First-principles data

reaction Cu(P(CH3)3)(Cp)* → Cu(P(CH3)3)* + (Cp)* on Al-terminated θ-CuAl2(001) precovered with 2.7 CH3CH(CH2)CH3 per nm², 1.83 nm² cell; harmonic transition-state theory on rev-vdW-DF2 (remark: this method missed its lab check on clean surfaces' barriers; the saddle has no imaginary mode on a rigid slab; the surface itself rearranges; the layer rearranges into a higher form than its reference, and a lower one may exist; the search may have missed a lower arrangement of the layer; may be too fast, as any rise to the separated fragments isn't counted); log10 of the reaction probability per collision from the gas (300 °C, if the layer doesn't block it): 0.0
gas-phase reaction Hf(CH3O)(MeCp)2(CH3) + cyclo[OSiH2OSiH2OSiH2] → Hf(OSiH2OSiH2OSiH2CH3)(CH3O)(MeCp)2, second reactant: a molecular model of a siloxane ring of three Si; surface modeled: silica; ωB97X-D3(BJ); Hirshfeld charge on the Hf in the product: 0.63 e; Hirshfeld charge on the Si at the reaction site in the product: 0.42 e
amorphous HfF4, reaction HfH3* + F* + H2(g) → HfH4* + HF(g) at a top Hf atom (originally bonded to 6 F), 1.39 nm² cell; r²SCAN+rVV10 (remark: not checked against measurements; includes a rearrangement of the surface; one site of one small amorphous model); reaction energy of the ligand's uptake: 2.12 eV
C-doped cubic BN (F-43m) with 1.56% of the B sites substituted (1.3×10²¹ cm⁻³), periodic array of neutral dopants, at the undoped r2SCAN lattice, site symmetry 3m, no spin-orbit coupling; DFT-r2SCAN (remark: not checked against measurements); share of the conduction band edge on C: 4.8 %; spin splitting of the conduction band edge (minority minus majority): -0.143 eV
4H-silicon carbide, defect pair of Si-site As and Si-site vanadium, 4H polytype, charge 0, spin 1, on the hexagonal site of Si and the quasi-cubic site of Si, about Cs symmetry, nucleus: V with 4 C at 2.01 to 2.07 Å, part of the defect and with the most spin; DD-PBE0 on HSE06 geometries (remark: transition-metal guests' couplings missed their lab check; the orbital term is left out, and may be large); isotropic ⁵¹V hyperfine coupling a: -68.1 MHz; axial ⁵¹V hyperfine coupling b (A∥ = a + 2b): 14.9 MHz
CH3OH* → CH3O* + H* on Ru(0001) with 1.9 nm⁻² of preadsorbed 1,3-cyclohexadiene, 1.59 nm² cell, chd: 1,3-cyclohexadiene; harmonic transition-state theory on optB88-vdW//rev-vdW-DF2 (remark: the same calculation in rev-vdW-DF2 missed its lab check on clean surfaces' barriers); log10 of the forward rate constant in s⁻¹ (200 °C): 7.7; log10 of the forward rate constant in s⁻¹ (300 °C): 8.6; log10 of the forward rate constant in s⁻¹ (400 °C): 9.2; log10 of the backward rate constant in s⁻¹ (300 °C, per site at unit coverages): 3.9
atomic I adsorbed on Si-terminated tetragonal WSi2(112) precovered with 4.0 N(CH3)2 per nm², 1.24 nm² cell; optB88-vdW//rev-vdW-DF2 (remark: the same calculation in rev-vdW-DF2 missed its lab check on clean surfaces); adsorption energy (negative if bound): -2.58 eV; change in adsorption energy from the clean surface (positive if weaker): 0.18 eV
amorphous Si3N4 functionalized with NH2 (4.3/nm²) and NH (4.3/nm²), etch step (*N)2(*NH)Si(OH) + H2O(g) + H2O(g) → (*N)(*NH)Si(OH)2 + *NH + H2O(g) (H2O breaking the Si-N back bond (to *N), with a second H2O as the proton's relay), at the Si that starts bonded to O at 1.64, N at 1.71, N at 1.79 and N at 1.86 Å, whose 1.86 Å bond breaks, 1.16 nm² cell; r²SCAN+rVV10 (remark: not checked against measurements; its edge-sharing tetrahedra may be unusually reactive; one patch of a glass that a learned potential made; one site of one small amorphous model; the surface is metastable, as it has a lower form); reaction energy (from the separated reactants to the separated products): -1.88 eV
amorphous indium gallium zinc oxide with an atomic ratio of In:Ga:Zn = 1:3:2, O atom (of those within 4 Å) whose 1s level changes most at an O vacancy (charge 0); LAK with a full core hole on r²SCAN geometries (remark: such values missed their lab check; a learned potential made the glass; some sites include a lasting rearrangement of the glass); shift of the onset of the O K-edge absorption (relative to the same atom without the defect, mean over 32 sites): -0.20 eV; shift of the onset of the O K-edge absorption (relative to the same atom without the defect, lowest of 32 sites): -0.74 eV; shift of the onset of the O K-edge absorption (relative to the same atom without the defect, highest of 32 sites): 0.36 eV; scatter (1σ) of the shift of the onset of the O K-edge absorption (over 32 sites): 0.34 eV; shift of the onset of the O K-edge absorption (relative to the same atom without the defect, mean over the 10 sites where it's bonded to 2 Ga and 1 Zn): -0.12 eV; shift of the onset of the O K-edge absorption (relative to the same atom without the defect, mean over the 5 sites where it's bonded to 1 Ga and 3 Zn): -0.08 eV
baddeleyite-type hafnia, La-La pair (LaHf–LaHf), charge -1, spin 1/2, about C1 symmetry, nucleus: O with 2 Hf at 2.15 to 2.16 Å and 1 La at 2.54 Å, with the most spin; PBEsol on HSE06 geometries (remark: this charge is never the stable one); isotropic ¹⁷O hyperfine coupling a: -24.2 MHz; axial ¹⁷O hyperfine coupling b (A∥ = a + 2b): -85.2 MHz; quadrupole coupling eQVzz/h of ¹⁷O: -9.24 MHz; net spin on the atom (in its Voronoi cell): 0.574 electrons
amorphous Ga-Zn oxide (Ga:Zn = 1:1), Zn atom (neighbours O at 1.91, 1.94 and 2.03 Å; H at 1.64 Å; nearest metal Zn at 2.99 Å; 1.64 Å from the defect) at an O vacancy with one H 4.0 Å away (charge -1; as H on metal; the missing O was bonded to 2 Ga and 2 Zn; the metals nearest to the vacant site are Ga at 1.3 Å, Zn at 1.8 Å, Zn at 2.1 Å, Zn at 3.2 Å and Zn at 3.4 Å); LAK ΔSCF on r²SCAN geometries (remark: not checked against measurements; a learned potential made the glass; metals trap two of the electrons; without the cell's charged background, about 0.2 eV higher per unit of positive charge); core-level Zn 2p binding-energy shift (relative to its element's mean in the defect-free film): -0.55 eV
protolysis of Rh(EtCp)(CO)2 with HBr in the gas phase, yielding RhBr(CO)2 + EtCpH, EtCpH: 1-ethylcyclopentadiene; ωB97X-D3(BJ); Rh-Br distance (new bond in the first product): 2.37 Å; Rh-Br Mayer bond order (new bond in the first product): 0.84; Hirshfeld charge on the Rh in the first product: 0.24 e; H-C distance (new bond in the second product): 1.11 Å; H-C Mayer bond order (new bond in the second product): 0.92
hexagonal lanthana, Ca interstitial (Ca_{i}), in the lowest form on its migration path; DFT-r2SCAN (remark: not checked against measurements); relaxation volume (charge +2, Fermi level at the valence band top): 15.2 Å³; relaxation volume (charge +2, Fermi level at the conduction band bottom): 15.8 Å³
clean AlAs(001) with the β form of the centred (4×4) reconstruction, reaction GaCl3(g) → GaCl2* + Cl* (dissociative adsorption) at the two atoms of one dimer (bare As and bare As), the dimer is the middle one of its block, 1.28 nm² cell; RPBE//r²SCAN+rVV10 (remark: not checked against measurements); adsorption energy before reaction (negative if bound): -0.06 eV; reaction energy (from the separated reactants to the product): 0.39 eV
Σ51 (117)[1-10] symmetric tilt grain boundary in fcc Cu, pulled along its normal at 0 K with the lateral lattice held, 48-site bicrystal 2.5 Å across at its narrowest with boundaries 12 Å apart, 450 eV cutoff, strain counted from the clean bicrystal's length, tension positive; DFT-r2SCAN; normal stress (at 0% strain): -0.2 GPa; normal stress (at 3% strain): 5.2 GPa; normal stress (at 6% strain): 9.6 GPa; normal stress (at 9% strain): 13.4 GPa; normal stress (at 12% strain): 16.3 GPa; normal stress (at 15% strain): 16.7 GPa
clean (111) surface of iridium, C atom (bonded to H and 2 C, and to Ir of the surface; one of 2 alike) of intact adsorbed Pt(MeCp)Me3, coverage 0.98 per nm²; r²SCAN ΔSCF on r²SCAN+rVV10 geometries (remark: not checked against measurements); core-level C 1s binding-energy shift (relative to C bonded to H, 2 C and Pt in gaseous Pt(MeCp)Me3, a mean over 2 such atoms, after adding the adsorbate-free surface's work function): -0.69 eV; initial-state part of the C 1s shift (relative to C bonded to H, 2 C and Pt in gaseous Pt(MeCp)Me3, a mean over 2 such atoms, after adding the adsorbate-free surface's work function): 1.67 eV; final-state (screening) part of the C 1s shift (relative to C bonded to H, 2 C and Pt in gaseous Pt(MeCp)Me3, a mean over 2 such atoms, after adding the adsorbate-free surface's work function): -2.36 eV